interstitial H in a non-crystalline In-Si-Zn mixed oxide (In:Si:Zn = 3:1:2 by moles of metal) (EF at CBM, ½H2 as reference state, 145-atom structure no. 6) was studied in HISS (remark: a learned potential made the glass; the activation energy is too high, to judge by measurements on In-Ga-Zn oxides), where its E_form,min + E_mig (long-range), charge +1 equals 0.66 eV.

Within RPBE//rev-vdW-DF2, N2 on the Al-terminated (100) surface of NiAl (remark: the same calculation in rev-vdW-DF2 missed its lab check) is found to have an adsorption energy ΔE_ads (exothermic negative) of -0.14 eV and an E_form using NH3 gas and H2 gas as references of 1.47 eV.

Within ωB97M-V/SMD//B3LYP-D4 with no outer waters, the uncharged aqueous species [Hf(C9H6NO)(OH)3(H2O)] (distorted octahedral, singlet, ligand bound by 1 phenolic O and 1 ring N; ligand, in any protonation state: 8-hydroxyquinolinate) is found to have a Wiberg bond index between Hf and the ligand's phenolic O of 0.56, a WBI between Hf and the donor N atom in the ligand ring of 0.31, a min. Hf–O(hydroxo) Wiberg bond order (WBO) of 0.81, a maximum Hf–OH Wiberg bond index of 0.85 and a Wiberg bond index (WBI) of the Hf–water bond of 0.28.

the surface reaction Me-amd(ads) + H2O2(ads) → HMe-amd(ads) + OOH(ads) on Co(0001) (HMe-amd: N,N'-dimethylacetamidine, Me-amd: N,N'-dimethylacetamidinate) was studied in harmonic transition-state theory on rev-vdW-DF2 (remark: this method missed its lab check on barriers; a reactant or product has no intact minimum), where its log10 of the forward rate coefficient in s⁻¹ per surface site at 200 °C, for unit coverages of the reactants equals 11.7, its log10 of the forward rate coefficient in s⁻¹ per surface site at 300 °C, for unit coverages of the reactants equals 11.6 and its log10 of the forward rate coefficient in s⁻¹ per surface site at 400 °C, for unit coverages of the reactants equals 11.5.

N substituting for O together with added H near the amorphous SiO2/amorphous InGaZnO4 interface (structural model 2) (z = 6.4 Å into amorphous InGaZnO4, with z = 0 at interface 1) was studied in HISS (remark: one site in one model; a metastable level in HSE06; its depth differs with its charge; the same calculation in HSE06 missed its lab check), where its (+1/0) charge transition level above the VBM of amorphous InGaZnO4 equals 1.10 eV.

Within HISS, a complex of substitutional Ti on the Hf site and the Li interstitial in monoclinic HfO2 (P21/c, no. 14) (total magnetic moment 1 μB for q = +2 and 0 μB for q = +1) (remark: the same atoms are lower as another defect; such values missed their lab check) is found to have a Franck–Condon shift dFC in charge state +2, from the geometry of charge state +1 of 1.31 eV, a SHR in charge state +2, from the geometry of charge state +1 of 37, an effective vibrational quantum ħΩ at charge +2 along the generalized coordinate Q between charge states +2 and +1 of 30 meV, a Franck–Condon shift dFC in charge state +1, from the geometry of charge state +2 of 1.43 eV, a SHR in charge state +1, from the geometry of charge state +2 of 40 and an effective vibrational quantum ħΩ at charge +1 along the generalized coordinate Q between charge states +2 and +1 of 31 meV.

Within DFT (PBEsol), the band of the antisymmetric deformation of CH3 bonded to Pt (mixed with the bend of CH bonded to two C and Pt; 6 modes per cell) at the reacting site after the step Pt(MeCp)Me3 → C9H15Pt* + H* (Pt(MeCp)Me3 dissociates at a C-H bond of the ring's methyl) on Ru(0001) with 0.25 ML of O in hcp hollows, (2×2) (1.0 nm² surface cell) (remark: such values missed their lab check in r2SCAN+rVV10; the product may have lower forms) is found to have an intensity-weighted band center in the harmonic approximation of 1387 cm-1.

V on Ni's site in amorphous Ni55W45 (mean over sites) was studied in r2SCAN meta-GGA (remark: not checked against measurements; a learned potential made the glass; only 1 site gave a value; sites were chosen for an easy hop of the host's atom), where its energy barrier for hopping into an adjacent Ni vacancy equals 0.17 eV.

thermal ALD of Ir on Ir(100) from IrCp(CO)2, then HCOOH (doses: 10 Pa for 2 s then 100 Pa for 10 s, with 5 s purges) was studied in a mean-field microkinetic model on r²SCAN+rVV10//rev-vdW-DF2 (worse than guessing on published processes) (remark: this model missed its lab check; the precursor already loosens a ligand as it lands; the model has no sink for the precursor's carbon, so any that stays limits growth; no growth of Ir, with solid C favoured; that may be false, as this functional puts deposition too far uphill), where its net growth per cycle of iridium at a deposition temperature of 200 °C equals 0.00 atoms/nm² and its net growth per cycle of iridium at a deposition temperature of 300 °C equals 0.00 atoms/nm².

Within rev-vdW-DF2, ZrCl on aluminum-terminated D0₂₃-structured ZrAl3(110) is found to have a total net Bader charge summed over the adsorbate atoms of 0.51 e, a work function shift on adsorption at 1 adsorbate per 1.47 nm² of 0.55 eV and a highest harmonic vibrational frequency of the adsorbate of 369 cm-1.

interstitial H in amorphous InGaZnO4 of low density (4.75 g/cm³) (168-atom sample no. 7) was studied in HISS + transition-state theory with r²SCAN prefactors (remark: a learned potential made the glass; the activation energy is too high, to judge by measurements), where its log10 D_eff [cm²/s] (T = 100 °C, EF = CBM, trapping at q = -1) equals -26.5, its log10 D_eff [cm²/s] (T = 200 °C, EF = CBM, trapping at q = -1) equals -21.3, its log10 D_eff [cm²/s] (T = 300 °C, EF = CBM, trapping at q = -1) equals -17.9 and its log10 D_eff [cm²/s] (T = 400 °C, EF = CBM, trapping at q = -1) equals -15.5.

Within transition-state theory on RPBE//r²SCAN+rVV10, the etch step CH2F2(g) → CH2F (on 1 Ni and 1 O) + F (on 1 Ni) (CH2F2 breaking its C-F bond) on unpassivated NiO(100) surface (1.38 nm² supercell) (remark: not checked against measurements; a lower path may exist; no Hubbard U) is found to have a log10 of the rate per vacant site in s⁻¹ for barrier crossing from the gas phase, 1 Torr and 25 °C of -38.8, a log10 of the rate per vacant site in s⁻¹ for barrier crossing from the gas phase, 1 Torr and 250 °C of -21.3 and a log10 of the rate per vacant site in s⁻¹ for barrier crossing from the gas phase, 1 Torr and 600 °C of -11.7.

Within r2SCAN meta-GGA, C2/m β-Ga2O3 with 5.56% I-for-O substitution (3.2×10²¹ dopants per cm³) (periodic array of neutral dopants, site next to 3 Ga (1 tetrahedral), undoped r2SCAN lattice, no SOC) (remark: not checked against measurements; the valence band edge is ill-defined) is found to have a calculated centre of gravity of the lowest impurity band in the gap above the valence-band edge of 0.18 eV, a calculated E_min(IB) − E_VBM for the lowest in-gap impurity band of -0.36 eV, a calculated upper band edge of the lowest dopant band within the bandgap, referenced to the VBM of 0.60 eV, an occupation of the lowest impurity band in the band gap of 100 %, an I weight of the lowest impurity band in the band gap of 33 % and an iodine-neighbour weight of the lowest impurity band in the gap of 6 %.

the reaction MoH2Cp2* → MoH2(cyclo[CCHCHCHCH])(Cp)* + H* on Mo(321) precovered with 10.8 NH per nm² (supercell area of 1.67 nm²) was studied in optB88-vdW//rev-vdW-DF2 (remark: the same calculation in rev-vdW-DF2 missed its lab check on clean surfaces' barriers; it binds differently on the clean surface), where its transition-state energy relative to that on the clean surface, both referenced to the gas phase equals 4.45 eV.

Within binary-encounter-Bethe (BEB) theory on Hartree-Fock orbitals with an ωB97M-V threshold, gaseous AlF3 (name: aluminium trifluoride) (remark: this method missed its lab check; its ionization threshold is unsure) is found to have a maximum total electron-impact ionization cross section of 4.90 Å².

Within r2SCAN meta-GGA, an O atom (bonded to 1 In and 2 Ga at 1.82 to 2.16 Å) in amorphous In-Ga oxide (In:Ga = 1:1) (defect-free, quenched sample 5) (remark: such values missed their lab check; a learned potential made the glass) is found to have a ¹⁷O quadrupole coupling C_Q (eQV_zz/h) of 3.54 MHz and an asymmetry parameter η of the electric field gradient tensor of 0.79.

Within r²SCAN+rVV10, the reaction O-AlH2(NEtMe2)* + NH3 → O-AlH(NH2)(NEtMe2)* + H2 (co-reactant's ligand exchange; following O-H* + AlH3(NEtMe2) → O-AlH2(NEtMe2)* + H2; the grafted Al is bonded to one O of the surface) on α-cristobalite SiO2(101) surface with 4.9 single silanol groups/nm² (cell area 1.63 nm²) is found to have a position of the slab's highest filled level on the vacuum scale following the reaction and release of any volatile product of -6.07 eV, an E_LUMO of the reacted slab vs. vacuum (any gas-phase product removed) of -0.71 eV and a net change over the step in the simulation cell's out-of-plane dipole (positive outwards, initial surface to final surface, any gas-phase product removed) of 0.25 e Å.

the reaction Rh(CH2CHCHCH2)Cp(g) + 1/2 CH3OH(g) → Rh(s) + CpH(g) + CH2CHCHCH2(g) + 1/2 HCHO(g) was studied in ωB97M(2) with measured sublimation enthalpies (remark: the same calculation in ωB97M-V missed its lab check), where its ΔrH(298 K) equals 0.74 eV.

Within r2SCAN meta-GGA, a Zn atom (bonded to 4 O; 3.70 Å from the defect) at an O vacancy (charge 0; the missing O was bonded to 2 In and 2 Zn; nearest metals In at 1.2 Å, Zn at 2.0 Å, In at 2.5 Å, Zn at 2.7 Å and Zn at 3.6 Å) in indium zinc oxide (amorphous, 1 In per 5 Zn) (remark: such values missed their lab check; a learned potential made the glass) is found to have a ⁶⁷Zn C_Q of -22.8 MHz and an asymmetry parameter η of the electric field gradient tensor of 0.10.

Substitutional K on the In site in InAl3P4 (indium aluminum phosphide) (P-43m, no. 215) (ordered alloy) was studied in HSE06 hybrid DFT (remark: a charge may not be stable; the host's gap may be too narrow), where its (+/3+) defect level above the top of the valence band equals 0.21 eV and its (+/3+) defect level below the bottom of the conduction band equals 2.19 eV.

Within harmonic transition-state theory on rev-vdW-DF2, the reaction Al(EtCp)I2* → AlI2* + (EtCp)* on Al/Ir-terminated IrAl(110) (remark: this method missed its lab check on barriers; an adsorbate's ring lies on the surface, and has nearly left its metal; further bonds break past the saddle) is found to have a lg(k_fwd/s⁻¹) at 200 °C of 5.9, a lg(k_fwd/s⁻¹) at 300 °C of 7.2 and a lg(k_fwd/s⁻¹) at 400 °C of 8.1.

the homogeneous gas reaction in which ScBr3 and SiH2Cl2 swap ligands to yield ScHBr2 and SiHBrCl2 was studied in transition-state theory with Eckart tunneling on PBE0-D3(BJ)//ωB97X-D3(BJ) (remark: not checked against measurements; in ωB97M-V at 300 °C it's limited by the products' separation, so only an upper bound), where its log₁₀ of the rate coefficient in cm³ molecule⁻¹ s⁻¹ at 100 °C in the high-pressure limit equals -27.4, its log₁₀ of the rate coefficient in cm³ molecule⁻¹ s⁻¹ at 200 °C in the high-pressure limit equals -23.3, its log₁₀ of the rate coefficient in cm³ molecule⁻¹ s⁻¹ at 300 °C in the high-pressure limit equals -20.6 and its log₁₀ of the rate coefficient in cm³ molecule⁻¹ s⁻¹ at 400 °C in the high-pressure limit equals -18.7.

Within RPBE//rev-vdW-DF2, Mo(NH3)Br* → MoBr* + NH3* on the Mo/N-terminated β-Mo2N(001) surface (remark: this method puts whole depositions too far uphill; the program warned about an electronic state) is found to have a surface reaction energy ΔE, each adsorbate in its own cell of -0.12 eV.

An O atom (bonded to 3 Ga; 3.64 Å from the defect) at interstitial H (charge -1; as H on metal; nearest metals Ga at 1.5 Å, Ga at 2.4 Å, Ga at 3.1 Å, Ga at 3.2 Å and Ga at 3.3 Å) in Ga2O3 in the amorphous phase was studied in r2SCAN meta-GGA (remark: such values missed their lab check; a learned potential made the glass; usually not the lowest form at this charge; the sign means little, as η is near 1), where its ¹⁷O quadrupole coupling C_Q (eQV_zz/h) equals -4.75 MHz and its asymmetry parameter η of the electric field gradient tensor equals 0.91.

Substitutional Ba on the In site in InAlP2 (indium aluminum phosphide) (P-4m2, no. 115) was studied in HSE06 hybrid DFT (remark: a charge may not be stable; not checked against measurements), where its (0/+) defect level above the top of the valence band equals 0.58 eV, its (0/+) defect level below the bottom of the conduction band equals 1.69 eV, its (-/0) defect level above the top of the valence band equals 0.65 eV and its (-/0) defect level below the bottom of the conduction band equals 1.61 eV.

Within HSE06 hybrid DFT, a complex of substitutional Li on the Al site and substitutional Si on the Al site in wurtzite AlN (lowest-energy structure taken separately for each charge) (remark: the spin is unsure; not checked against measurements) is found to have a ΔEf (q = +1, EF = E_VBM) at a hydrostatic volume change ΔV/V0 = -1.5% of 14 meV, a ΔEf (q = +1, EF = E_VBM) at a hydrostatic volume change ΔV/V0 = +1.5% of -22 meV, an E_form(ε_biax = -2%) − E_form(ε_biax = 0), (001) plane, q = +1, EF = EV of -115 meV, an E_form(ε_biax = +2%) − E_form(ε_biax = 0), (001) plane, q = +1, EF = EV of 50 meV, a change in defect formation energy at -1% strain under uniaxial stress along [100] for charge state +1, most favorable orientation, Fermi level at the VBM of -48 meV and a change in defect formation energy at +1% strain under uniaxial stress along [100] for charge state +1, most favorable orientation, Fermi level at the VBM of 1 meV.

Within PBEsol ΔSCF on HSE06 geometries, an O atom (bonded to 4 Hf at 2.11 to 2.19 Å; 3.1 Å from the defect's centre; 2.7 Å into the monoclinic HfO2 from the interface) at an O vacancy (charge -2; 3.5 Å into the monoclinic HfO2 from the interface) in a stack of monoclinic HfO2(001) slab supported on non-crystalline SiO2 (remark: atoms' shifts narrowly missed their lab check; one small model of the interface) is found to have an O 1s core-level shift relative to the same atom in the defect-free structure of -0.57 eV, an initial-state O 1s binding energy shift relative to the same atom in the defect-free structure of -0.48 eV and a core-hole screening contribution to the O 1s shift with respect to the same atom in the absence of the defect of -0.09 eV.

TiCpCl2 adsorbed on Si/Ti-terminated Ti5Si3(0001) was studied in rev-vdW-DF2 (remark: this method missed its lab check; the program warned about an electronic state; an adsorbate's ring lies on the surface, and has nearly left its metal), where its formation energy relative to Ti(s), CH4(g), HCl(g) and H2(g) equals -1.22 eV.

Within RPBE//rev-vdW-DF2, the reaction SiH3N(CH3)2* → N(CH3)2* + SiH3* on Si-terminated MnP-type RhSi(011) (axes b < a < c) precovered with 10.1 F per nm² (supercell area of 1.58 nm²) (remark: the layer has a lower arrangement that the search missed; the barrier may be far too high, as the path may not begin at the reactant's lowest pose; the surface itself rearranges; counts from the reactant's rearranged layer; the top may be too high, as its layer is in a higher form than the reactant's; may include a further rebuilding of the surface; only an estimate, as no saddle converged; it binds differently on the clean surface; further bonds break past the saddle) is found to have a transition-state energy relative to that on the clean surface, both referenced to the gas phase of 0.53 eV.

Within HSE06 hybrid DFT, interstitial H in amorphous In-Sb oxide (In:Sb = 5:1) (Fermi level at the conduction band minimum, against ½H2) (remark: a learned potential made the glass; not checked against measurements) is found to have a formation energy standard deviation among defect sites, charge +1 of 0.26 eV and a width (standard deviation) of the distribution of formation energies over sites for charge -1 (hydride centers only at -1) of 0.19 eV.

Within r²SCAN-D4/SMD//B3LYP-D4, the reaction [Si(OH)3–OB(OH)3]⁻(aq) + H2PO4⁻(aq) (Si–O cleavage, borosilicate glass cluster model) (3 added explicit waters, c(etchant) = 1 mol/L, associative path instead of the lowest path located) (remark: this method missed its lab check; continuum solvation is poor at so high a charge) is found to have a ΔG‡ at 25 °C (maximum rise in G from the reactants or any prior minimum) of 59.1 kJ/mol.

Within HSE06-D3(BJ)//r²SCAN+rVV10, a neutral Ga atom on Si's site in biaxially strained (−3.0%) clean Si(001)-(2×1) (2.22 nm² supercell) (remark: r2SCAN+rVV10 missed its lab check; its electronic state is in doubt; may include the trapping of the dopant's carrier) is found to have a ΔE(9→top), negative when favorable of -1.24 eV, a ΔE(9→2), negative when favorable of -0.60 eV, a segregation energy from layer 9 to layer 3 (between dimer rows), negative if favorable of -0.26 eV, an E(layer 3, under a dimer row) − E(layer 9) of -0.59 eV, an E_seg(9→4), inter-row site, negative = favourable of -0.18 eV and a segregation energy from the ninth to the fourth atomic layer (under a dimer row), negative if favourable of -0.22 eV.